Simulation summary

Formula & Space group & Case & Functional & Remark & Result \\
\hline
Na5Cl4Br & No. 12 & (110) surface plane, 7.6 Å thick film & HISS & - & E_vac − E_CBM 1.7 eV \\
InGaAsSb & No. 17 & (110) surface plane, 17.3 Å thick film & optPBE-vdW & - & E_vac − E_VBM 4.8 eV \\
lead diselenide & No. 140 & Lu replacing Pb, 1 out of 8 & DFT (LDA) & doubtful & substitution energy E_sub -2.9 eV \\
Sc2Ni6Si & - & (100) slab, ~8 Å thick, indexed on the ordered crystal's axes, outermost Ni replaced by Co & hybrid DFT (HSE06) & - & calculated bandgap energy 0.0 eV \\
ZrSnSe4 & No. 31 & Nb replacing Zr, 1 out of 4 & r²SCAN+D3(BJ) & - & lattice parameter a 3.767 Å; unit cell dimension b 6.701 Å; lattice parameter c 12.39 Å; doped-site bond distance d_avg, averaged over the 6 nearest neighbours 2.623 Å; volume change per atom -0.865 % \\
Hf3Ge2 & P4/mbm & Bi substituting for Hf (4-fold site), 1 in 18 & hybrid DFT (HSE06) & - & average DOS within approximately ±0.4 eV of the Fermi level 0.428 states/eV per atom \\
Heusler HoAu2In & - & (110) surface plane, 4.9 Å thick film & DFT-PBEsol & - & calculated bandgap energy 0.0 eV \\
TiTaAl2 & No. 123 & neutral Al vacancy, 32-atom simulation cell & r²SCAN+D3(BJ) & - & average DOS within approximately ±0.4 eV of the Fermi level 0.593 states/eV per atom \\
Ga7AlAs8 & No. 8 & neutral As vacancy (site 8 of 8), relative to the pure elements, supercell of 48 atoms & PET-OMat-S (machine-learned potential) & - & E_f 2.9 eV \\
PtAg3 & No. 221 & Mo replacing Pt, doped with 11.1% molybdenum & DFT-PBEsol & - & average DOS within approximately ±0.4 eV of the Fermi level 0.396 states/eV per atom; spin polarization ratio near the Fermi energy 0.50 %; net spin magnetisation per cell 4.1 μB; maximum spin magnetic moment on a single atom 2.671 μB \\
Ti3WAl2C2 & P3m1 & neutral Al-on-C antisite (next to 6 Ti), 32-atom cell, from the pure elements & AM05 & doubtful: it includes the strain energy of another functional's geometry & E_f 6.2 eV \\
Sc2MnTeO8 & No. 65 & - & DFT (r2SCAN) & - & calculated largest energy gap near the Fermi level 1.235 eV; calculated ε(lowest unoccupied) − ε(highest occupied) 1.235 eV \\
TaTi2Cr3P3 & No. 38 & - & PET-OMat-S (machine-learned potential) & - & polycrystalline shear modulus in the Voigt-Reuss-Hill approximation 136.5 GPa; modulus of elasticity (Hill average) 336.5 GPa; highest Γ-point phonon frequency of the simulation cell 434.6 1/cm; alloy formation enthalpy from the P-62m parent compounds TaCrP and TiCrP -14.33 meV atom⁻¹; Hill-averaged Poisson ratio 0.233; polycrystalline longitudinal sound velocity 7.223 km s⁻¹ \\
La2OSe2 & Cmc21 & (100) surface, 8.3 Å film & DFT-PBEsol & - & calculated minimum vertical band gap 1.919 eV \\
Hf5MnFe4 & No. 123 & (101) surface plane, 12.2 Å thick film & DFT-PBEsol & - & average DOS within approximately ±0.2 eV of the Fermi level 0.805 states/eV per atom; spin polarization ratio near the Fermi energy -22.79 %; maximum spin magnetic moment on a single atom 2.581 μB \\
AgHg2AlSe4 & No. 121 & (100) surface plane, 12.0 Å thick film & PET-OMat-S (machine-learned potential) & - & surface energy per unit area 0.2 J m⁻² \\
Hg4SrZn3O8 & R-3m & - & DFT (r2SCAN) & - & hole effective mass (harmonic mean over directions) 1.259 m_e; alloy formation enthalpy from the R-3m parent compounds HgZnO2 and HgSrO2 61.35 meV atom⁻¹ \\
molybdenum dichloride dioxide & No. 9 & freestanding sheet, 2L & DFT (r2SCAN) & - & E_vac − E_CBM 5.9 eV \\
Ti6InBi & Pm-3 & neutral In vacancy, 32-atom cell, from the pure elements & r²SCAN+D3(BJ)-ATM & - & E_f 4.2 eV \\
V2Pt2SSe7 & No. 6 & neutral Se vacancy (site 1 of 7), relative to the pure elements, supercell of 24 atoms & r²SCAN+D3(BJ) & - & E_f 1.7 eV \\
ytterbium(II) bromide & No. 60 & Lu replacing Yb, 1 out of 8 & DFT (r2SCAN) & doubtful: a missing or small moment may come from starting with too little spin, or none & substitution energy E_sub 2.5 eV \\
Ce4B3C5 & No. 25 & - & optB86b-vdW & doubtful: it includes the strain energy of another functional's geometry & formation energy per atom -0.4 eV per atom \\
Mg6GaSn & P4/mmm & - & DFT-PBEsol & - & average DOS within approximately ±0.4 eV of the Fermi level 0.377 states/eV per atom \\
SrAlSiH & - & (11-20) film, about 8 Å thick & HISS & - & E_vac − E_VBM 4.3 eV \\